Within scalar-relativistic r2SCAN, the Cl + Ca system (two neutral atoms in free space) (zero of energy at infinitely separated atoms, lowest electronic state obtained) (remark: not checked against measurements) is found to have a V(r = 1.6 Å) of 5.819 eV, a V(r = 1.8 Å) of -0.264 eV and a V(r = 2 Å) of -3.202 eV.

Within scalar-relativistic ωB97M-V, an isolated pair of neutral Co and Pb atoms (lowest electronic state found, relative to the separate atoms) (remark: not checked against measurements) is found to have a V(r = 0.35 Å) of 7862.0 eV, a V(r = 0.4 Å) of 5373.7 eV, a V(r = 0.45 Å) of 3801.8 eV, a V(r = 0.5 Å) of 2747.4 eV, a V(r = 0.6 Å) of 1464.7 eV and a V(r = 0.7 Å) of 816.3 eV.

the He + Ge system (two neutral atoms in free space) (zero of energy at infinitely separated atoms, lowest electronic state obtained) was studied in scalar-relativistic LDA (remark: not checked against measurements), where its V(r = 0.07 Å) equals 7812.0 eV, its V(r = 0.1 Å) equals 4581.9 eV, its V(r = 0.125 Å) equals 3200.3 eV, its V(r = 0.15 Å) equals 2335.1 eV, its V(r = 0.2 Å) equals 1339.5 eV and its V(r = 0.25 Å) equals 823.6 eV.

the Ti + Ir system (two neutral atoms in free space) (zero of energy at infinitely separated atoms, lowest electronic state obtained) was studied in scalar-relativistic PBE0 (remark: not checked against measurements), where its V(r = 0.3 Å) equals 9486.9 eV, its V(r = 0.35 Å) equals 6343.2 eV, its V(r = 0.4 Å) equals 4338.0 eV, its V(r = 0.45 Å) equals 3040.0 eV, its V(r = 0.5 Å) equals 2188.2 eV and its V(r = 0.6 Å) equals 1204.2 eV.

Within scalar-relativistic Hartree-Fock, a pair of neutral Ba atoms in vacuum (zero of energy at infinitely separated atoms, lowest electronic state obtained) (remark: not checked against measurements) is found to have a V(r = 0.35 Å) of 10947.1 eV, a V(r = 0.4 Å) of 7558.3 eV, a V(r = 0.45 Å) of 5406.3 eV, a V(r = 0.5 Å) of 3869.9 eV, a V(r = 0.6 Å) of 2131.4 eV and a V(r = 0.7 Å) of 1312.3 eV.

Within scalar-relativistic MP2, the Co + Rb system (two neutral atoms in free space) (zero of energy at infinitely separated atoms, lowest electronic state obtained) (remark: not checked against measurements) is found to have a V(r = 2.2 Å) of 0.105 eV and a V(r = 2.4 Å) of -0.461 eV.

Within scalar-relativistic MP2, an isolated pair of neutral S and Re atoms (lowest electronic state found, relative to the separate atoms) (remark: not checked against measurements; lacks spin-orbit coupling, which matters here) is found to have a V(r = 1 Å) of 123.9 eV, a V(r = 1.1 Å) of 76.74 eV, a V(r = 1.2 Å) of 48.06 eV, a V(r = 1.3 Å) of 28.36 eV, a V(r = 1.4 Å) of 15.66 eV and a V(r = 1.5 Å) of 7.521 eV.

an isolated pair of neutral Be and Ca atoms (lowest electronic state found, relative to the separate atoms) was studied in scalar-relativistic ωB97M-V (remark: not checked against measurements), where its V(r = 0.7 Å) equals 101.5 eV, its V(r = 0.8 Å) equals 66.35 eV, its V(r = 0.9 Å) equals 43.17 eV, its V(r = 1 Å) equals 28.44 eV, its V(r = 1.1 Å) equals 19.29 eV and its V(r = 1.2 Å) equals 13.66 eV.

the Sc + Au system (two neutral atoms in free space) (zero of energy at infinitely separated atoms, lowest electronic state obtained) was studied in scalar-relativistic ωB97M-V (remark: not checked against measurements), where its V(r = 0.3 Å) equals 9374.3 eV, its V(r = 0.35 Å) equals 6286.8 eV, its V(r = 0.4 Å) equals 4320.7 eV, its V(r = 0.45 Å) equals 3046.0 eV, its V(r = 0.5 Å) equals 2207.0 eV and its V(r = 0.6 Å) equals 1234.6 eV.

Within scalar-relativistic Hartree-Fock, the Al + Br system (two neutral atoms in free space) (zero of energy at infinitely separated atoms, lowest electronic state obtained) (remark: not checked against measurements) is found to have a V(r = 0.5 Å) of 945.3 eV, a V(r = 0.6 Å) of 545.7 eV, a V(r = 0.7 Å) of 317.8 eV, a V(r = 0.8 Å) of 195.5 eV, a V(r = 0.9 Å) of 127.2 eV and a V(r = 1 Å) of 85.96 eV.

the In + Sb system (two neutral atoms in free space) (zero of energy at infinitely separated atoms, lowest electronic state obtained) was studied in scalar-relativistic MP2 (remark: not checked against measurements), where its V(r = 1.6 Å) equals 19.91 eV, its V(r = 1.8 Å) equals 7.722 eV, its V(r = 2 Å) equals 2.320 eV, its V(r = 2.2 Å) equals 0.077 eV, its V(r = 2.4 Å) equals -0.826 eV and its V(r = 2.6 Å) equals -1.204 eV.

Within scalar-relativistic r2SCAN, the Ba + Au system (two neutral atoms in free space) (zero of energy at infinitely separated atoms, lowest electronic state obtained) (remark: not checked against measurements) is found to have a V(r = 0.9 Å) of 563.0 eV, a V(r = 1 Å) of 351.9 eV, a V(r = 1.1 Å) of 221.5 eV, a V(r = 1.2 Å) of 140.9 eV, a V(r = 1.3 Å) of 90.43 eV and a V(r = 1.4 Å) of 58.28 eV.

the Mo + Ir system (two neutral atoms in free space) (zero of energy at infinitely separated atoms, lowest electronic state obtained) was studied in scalar-relativistic MP2 (remark: not checked against measurements; lacks spin-orbit coupling, which matters here; far from CCSD(T), as second order isn't enough), where its V(r = 1.5 Å) equals 11.44 eV, its V(r = 1.6 Å) equals 3.201 eV, its V(r = 1.8 Å) equals -3.819 eV and its V(r = 2 Å) equals -5.109 eV.

the Ti + Ta system (two neutral atoms in free space) (zero of energy at infinitely separated atoms, lowest electronic state obtained) was studied in scalar-relativistic LDA (remark: not checked against measurements), where its V(r = 0.3 Å) equals 8994.4 eV, its V(r = 0.35 Å) equals 5988.0 eV, its V(r = 0.4 Å) equals 4082.0 eV, its V(r = 0.45 Å) equals 2839.5 eV, its V(r = 0.5 Å) equals 2025.5 eV and its V(r = 0.6 Å) equals 1099.6 eV.

the Ni + Pb system (two neutral atoms in free space) (zero of energy at infinitely separated atoms, lowest electronic state obtained) was studied in scalar-relativistic Hartree-Fock (remark: not checked against measurements), where its V(r = 0.35 Å) equals 8093.8 eV, its V(r = 0.4 Å) equals 5541.4 eV, its V(r = 0.45 Å) equals 3922.9 eV, its V(r = 0.5 Å) equals 2829.5 eV, its V(r = 0.6 Å) equals 1498.8 eV and its V(r = 0.7 Å) equals 836.0 eV.

the Rh + Ir system (two neutral atoms in free space) (zero of energy at infinitely separated atoms, lowest electronic state obtained) was studied in scalar-relativistic r2SCAN (remark: not checked against measurements; lacks spin-orbit coupling, which matters here), where its V(r = 1.8 Å) equals 0.273 eV, its V(r = 2 Å) equals -2.808 eV and its V(r = 2.2 Å) equals -3.531 eV.

Within scalar-relativistic LDA, the As + Cs system (two neutral atoms in free space) (zero of energy at infinitely separated atoms, lowest electronic state obtained) (remark: not checked against measurements) is found to have a V(r = 0.3 Å) of 10566.4 eV, a V(r = 0.35 Å) of 7176.5 eV, a V(r = 0.4 Å) of 4987.7 eV, a V(r = 0.45 Å) of 3509.1 eV, a V(r = 0.5 Å) of 2554.8 eV and a V(r = 0.6 Å) of 1456.7 eV.

the C + O system (two neutral atoms in free space) (zero of energy at infinitely separated atoms, lowest electronic state obtained) was studied in scalar-relativistic r2SCAN (remark: not checked against measurements), where its V(r = 0.6 Å) equals 63.05 eV, its V(r = 0.7 Å) equals 24.06 eV, its V(r = 0.8 Å) equals 4.114 eV, its V(r = 0.9 Å) equals -5.574 eV and its V(r = 1 Å) equals -9.766 eV.

the Cr + Mo system (two neutral atoms in free space) (zero of energy at infinitely separated atoms, lowest electronic state obtained) was studied in scalar-relativistic LDA (remark: not checked against measurements), where its V(r = 2 Å) equals -3.728 eV.

the Y + Bi system (two neutral atoms in free space) (zero of energy at infinitely separated atoms, lowest electronic state obtained) was studied in scalar-relativistic r2SCAN (remark: not checked against measurements; lacks spin-orbit coupling, which matters here), where its V(r = 1.1 Å) equals 197.7 eV, its V(r = 1.2 Å) equals 134.0 eV, its V(r = 1.3 Å) equals 92.10 eV, its V(r = 1.4 Å) equals 63.35 eV, its V(r = 1.5 Å) equals 43.56 eV and its V(r = 1.6 Å) equals 29.92 eV.

the He + Co system (two neutral atoms in free space) (zero of energy at infinitely separated atoms, lowest electronic state obtained) was studied in scalar-relativistic ωB97M-V (remark: not checked against measurements), where its V(r = 0.05 Å) equals 10723.6 eV, its V(r = 0.07 Å) equals 6760.8 eV, its V(r = 0.1 Å) equals 3985.5 eV, its V(r = 0.125 Å) equals 2802.5 eV, its V(r = 0.15 Å) equals 2068.0 eV and its V(r = 0.2 Å) equals 1218.6 eV.

an isolated pair of neutral Na and Rb atoms (lowest electronic state found, relative to the separate atoms) was studied in scalar-relativistic PBE0 (remark: not checked against measurements), where its V(r = 0.5 Å) equals 858.0 eV, its V(r = 0.6 Å) equals 502.0 eV, its V(r = 0.7 Å) equals 296.1 eV, its V(r = 0.8 Å) equals 182.0 eV, its V(r = 0.9 Å) equals 118.0 eV and its V(r = 1 Å) equals 80.33 eV.

Within scalar-relativistic PBE0, the Mg + I system (two neutral atoms in free space) (zero of energy at infinitely separated atoms, lowest electronic state obtained) (remark: not checked against measurements) is found to have a V(r = 0.5 Å) of 1213.6 eV, a V(r = 0.6 Å) of 716.6 eV, a V(r = 0.7 Å) of 446.0 eV, a V(r = 0.8 Å) of 275.9 eV, a V(r = 0.9 Å) of 172.9 eV and a V(r = 1 Å) of 111.8 eV.

an isolated pair of neutral Pt atoms (lowest electronic state found, relative to the separate atoms) was studied in scalar-relativistic MP2 (remark: not checked against measurements; lacks spin-orbit coupling, which matters here), where its V(r = 1.2 Å) equals 127.1 eV, its V(r = 1.3 Å) equals 80.02 eV, its V(r = 1.4 Å) equals 48.61 eV, its V(r = 1.5 Å) equals 28.70 eV, its V(r = 1.6 Å) equals 16.27 eV and its V(r = 1.8 Å) equals 2.955 eV.